Simulation summary

Q: What does rVV10 give for RnF3 (space group P21/c) (on the lattice of XeF3)?
A: The electron effective mass m* is 1.28 m₀.

Q: What does DFT-PBEsol give for InB4P2As3 (space group Imm2)?
A: The calculated VBM–CBM gap is 0.0 eV.

Task: estimate the optB88-vdW result for Pd2Se3 (space group R-3m, #166) (pressure: 1 GPa).
Answer: calculated VBM–CBM gap 0.0 eV

Q: What does DFT-PBEsol give for AgSnBi (space group F-43m, #216) (remark: doubtful: the k-mesh, or the interpolation on it, may be too coarse)?
A: The density of states N(E) averaged over approximately E_F ± 0.4 eV is 0.468 states/eV per atom.

Q: What does DFT (LDA) give for Na4Y2ScInS8 (space group C2/m, #12) (biaxially strained by +3% in the (100) plane, cell otherwise fixed)?
A: The calculated VBM–CBM gap is 0.9 eV.

Q: What does DFT-HSE06 give for KFeO3 (space group R-3, #148) (remark: doubtful)?
A: The hole conductivity effective mass (directional harmonic mean) is 2.143 m₀.

Q: What does PET-OMat-S (machine-learned potential) give for FePtSi (space group P63/mmc)?
A: The cell volume per atom is 14 Å³/atom.

Task: estimate the SevenNet-l3i5 (machine-learned potential) result for alpha′-Ag3In (+2.4% axial strain in the [110] direction).
Answer: E(ε) − E(0) 0.686 meV/atom and longitudinal stress in uniaxial tension (+) or compression (−) 0.462 GPa

Task: estimate the DFT-HSE06 result for gadolinium orthovanadate (GdVO4) (space group P4/nbm, #125).
Answer: largest on-site spin moment 6.844 μ_B

Q: What does DFT-r2SCAN give for Mn3Si (space group Pm-3n) (at 8 GPa)?
A: The total magnetic moment per atom is 1.2 μB per atom.

Q: What does DFT-PBEsol give for BaSrScRuO6 (space group F-43m, #216) (remark: not the ground state; without LO-TO splitting)?
A: The highest optical phonon frequency at Γ is 785 1/cm.

Task: estimate the SevenNet-l3i5 (machine-learned potential) result for Hf3PAs (space group Cmcm) (remark: doubtful: it relaxed to a cell whose proportions differ from the given one's by over 8%).
Answer: Voigt–Reuss–Hill shear modulus 39.82 GPa, E_Hill 107.3 GPa, Poisson's ratio (Voigt–Reuss–Hill average) 0.347, v_L (polycrystal) 3.966 km s⁻¹, polycrystalline shear wave velocity 1.921 km s⁻¹ and Debye temperature derived from elastic moduli 237.8 K